DFT results

trigonal PdCo4Fe [P3m1] by LAK → net magnetization 1.76 μB/atom
orthorhombic Zn3CdSe3Te [Pmm2], +2.4% strain along [010], no Poisson relaxation by HISS+SOC → theoretical direct gap E_g,dir 1.868 eV, E_strain 4.474 meV per atom, stress along the uniaxial loading direction (positive for tension) 2.296 GPa
trigonal Mo3S5Se [P3m1] by optPBE-vdW → E_form -0.95 eV atom⁻¹
monoclinic PbZnSr2Te4 [P2/m] by GGA-PBEsol → incompressibility 42 GPa
tetragonal AgWZr [P4/nmm] by HISS+SOC → cell volume per atom 18.2 A^3/atom
orthorhombic Ge7C [Amm2], +0.8% isotropic strain within the (001) plane by GGA-PBEsol → density of states within about 0.2 eV of the Fermi energy 0.142 states/eV per atom, E_strain 0.992 meV per atom, average in-plane stress (σ_xx + σ_yy)/2 (tensile > 0) 0.988 GPa
trigonal MoSnS3Te [P3m1], at 4 GPa by SCAN+rVV10 (remark: doubtful) → density of states within about 0.2 eV of the Fermi energy 0.388 states/eV per atom
trigonal ZnLiNaTe2 [P3m1] by SevenNet-l3i5 (machine-learned potential) (remark: without LO-TO splitting) → highest phonon wavenumber at q = 0 (without LO–TO splitting) 314 cm^-1
tetragonal AgYF4 [P4/mmm] by GGA-PBEsol (remark: without LO-TO splitting) → highest phonon wavenumber at q = 0 (without LO–TO splitting) 414 cm^-1
Be4ZnS5 [R3m] by HSE → theoretical band gap E_g 3.50 eV
TaRu2 [P-6m2] by HSE → E_form 0.04 eV atom⁻¹
monoclinic Ba4SeS5 [Cm] by r2SCAN+D3(BJ)-ATM → lowest zone-center optical phonon frequency (negative if imaginary) 45.53 cm^-1, direction-averaged optical dielectric constant 5.626, n_∞ (orientational average) 2.372
orthorhombic PbSrBr3Cl [Pmm2] by r²SCAN → density 4.842 g/cc, average nearest-neighbour interatomic distance 3.055 Å, unit cell dimension a 5.039 Å, length of lattice vector b 5.283 Å, c 7.343 Å, average distance from Cl to its 4 nearest neighbors 3.156 Å
Al2SeSH2 [P1] by r2SCAN+D3(BJ) → highest zone-center phonon frequency of the computed cell 4368 cm^-1
tetragonal SnMnBa [P4/nmm] by HSE → E_form -0.57 eV atom⁻¹
tetragonal SnSc2ZnN4 [I-4] by MACE-MPA-0 (machine-learned potential) (remark: without LO-TO splitting) → highest phonon wavenumber at q = 0 (without LO–TO splitting) 567 cm^-1